First-principles data

We ran DFT (PBEsol) on ordered Ta₀.₂₅Nb₀.₇₅C (Pm3̄m) and found that its D(E) averaged from about 0.2 eV below to about 0.2 eV above E_F is 0.351 states/eV per atom.